Simulation summary

tetragonal La<sub>3</sub>Nb<sub>2</sub>N<sub>6</sub> [I4/mmm], r2SCAN structure | DFT (PBEsol) | product ρλ of resistivity and mean free path (constant mean free path, along a): 24.2 ×10⁻¹⁶ Ω m² | product ρλ of resistivity and mean free path (constant mean free path, along c): 293 ×10⁻¹⁶ Ω m² | product ρλ of resistivity and mean free path (constant mean free path, from the conductivity's mean over directions): 34.9 ×10⁻¹⁶ Ω m²
a-InGaZnO (In:Ga:Zn = 3:1:2), In atom (bonded to 5 O; 3.44 Å from the defect) at interstitial H (charge +1; as a hydroxyl; nearest metals Zn at 2.5 Å, In at 2.7 Å, Ga at 2.8 Å, Ga at 3.0 Å and In at 3.1 Å) | LAK on r2SCAN geometries (remark: such values missed their lab check, which had only other elements; a learned potential made the glass; the structure isn't a minimum in HSE06; the sign means little, as η is near 1) | quadrupole coupling C_Q of ¹¹⁵In: -306 MHz
HCHO adsorbed on Ir(211) | optB88-vdW//rev-vdW-DF2 (remark: the same calculation in rev-vdW-DF2 missed its lab check) | adsorption energy (negative if bound): -1.75 eV | formation energy (against CH4(g), H2O(g) and H2(g)): 0.51 eV
vacuum-separated HfO<sub>2</sub> (110) slab containing 12 cation layers and constructed from the monoclinic structure (space group P21/c), bare | one-shot HSE06 on r2SCAN+rVV10 orbitals and geometries (remark: not checked against measurements; the k-mesh can miss a band edge) | electron affinity (from the bulk band edge, mean of both faces): 1.20 eV
wurtzite BeO, Si<sub>O</sub>, in the growth that favours it most, with chemical potentials relative to the elements of 0 eV for Si and -5.95 eV for O | r2SCAN with HSE06 band edges (remark: not checked against measurements) | formation energy with Fermi level at valence band top (charge +1): 4.54 eV | formation energy with Fermi level at valence band top (charge 0): 9.50 eV | formation energy with Fermi level at valence band top (charge -1): 15.39 eV | formation energy with Fermi level at valence band top (charge -2): 22.11 eV
a-InGaZnO (In:Ga:Zn = 5:1:6), O atom (bonded to 3 In and 1 Zn; 3.76 Å from the defect) at interstitial H (charge -1; as a hydroxyl; nearest metals Zn at 2.4 Å, In at 2.6 Å, In at 2.8 Å, In at 2.9 Å and In at 3.1 Å) | r2SCAN meta-GGA (remark: such values missed their lab check; a learned potential made the glass; metals trap two of the electrons, and in HSE06 such forms are almost never as stable as charge +1; includes a lasting rearrangement of the glass) | quadrupole coupling C_Q of ¹⁷O: 2.79 MHz | field-gradient asymmetry η: 0.43
bare Si(001)-2×1 surface with one C atom buried just below the reaction site, reaction GeH4(g) → GeH3* + H* (dissociative adsorption) at the two atoms of one dimer (bare Si and bare Si), 2.36 nm² cell | r2SCAN+rVV10 | length of the new Ge-Si bond in the product: 2.38 Å | length of the new H-Si bond in the product: 1.49 Å
H-covered Si(111) surface, apart from the reacting sites, reaction SiCl4(g) → SiCl3* + Cl* (dissociative adsorption) at two neighbouring top atoms (bare Si and bare Si), 1.15 nm² cell | HSE06-D3(BJ)//r2SCAN+rVV10 (remark: not checked against measurements) | adsorption energy before reaction (negative if bound): -0.53 eV | reaction energy (from the separated reactants to the product): -2.89 eV
Ge-site-doped SiGe (F-43m) with 7.3×10²⁰ Bi atoms per cm³ (3.12% of that sublattice), ordered alloy, periodic array of neutral dopants, at the undoped r2SCAN lattice, no spin-orbit coupling | HSE06 on r2SCAN geometries (remark: not checked against measurements) | shift of the valence band edge on doping (aligned at the host's cores): -0.022 eV | spectral weight kept by the valence band edge: 99 % | share of the valence band edge on Bi: 2.6 % | shift of the conduction band edge on doping (aligned at the host's cores): -0.094 eV | spectral weight kept by the conduction band edge: 91 % | share of the conduction band edge on Bi: 5.9 %
monoclinic ZrO<sub>2</sub>(010) slab contacted on both sides by TiN(001), with a surplus of 5.5 O atoms nm⁻², O atom (bonded to 4 Zr at 2.16 to 2.46 Å; 2.8 Å from the defect's centre; 4.4 Å into the monoclinic ZrO2(010) from the electrode's outer plane) at Cl on O's site (2.1 Å into the monoclinic ZrO2(010) from the electrode's outer plane) in a stack | r2SCAN meta-GGA (remark: one small model of the interface) | Bader charge of O (ground state): -1.36 e | gain of electrons on the atom with a core hole (in the bands within about 1 eV of the Fermi level): 0.00
non-crystalline Al<sub>2</sub>O<sub>3</sub> with 7.2 surface OH groups per square nanometer, MoCl5 adsorbed on a full inhibitor layer of (dimethylamino)dimethyl(octyl)silane (bound by SiMe2(nOct)(NMe2) + H* → SiC10H23* + C2H7N; 2.7 per nm²), less one molecule per cell,, 1.11 nm² cell, gas at 10 Pa | transition-state theory on optB88-vdW//r2SCAN+rVV10 (remark: not checked against measurements; energies may be too low, as the slab itself rearranged; it binds more strongly between the inhibitors; one patch of a glass that a learned potential made; rates may be too high at low temperature; the slab has a lower form; with estimated vibrations) | log10 of the equilibrium fractional coverage by the intact molecule, ignoring reactions (400 °C): -6.1
N-doped amorphous In-Ga-O (one N_O, In:Ga = 1:5), at an O site originally bonded to Ga at 1.84 Å, Ga at 1.90 Å, Ga at 1.98 Å, Fermi level at the conduction band minimum, against ½N2 and ½O2 | HSE06 hybrid DFT (remark: a learned potential made the glass; not checked against measurements, and a related check on crystals missed; a single hole may be bound too weakly; one site in one model) | formation energy (charge 0): 4.59 eV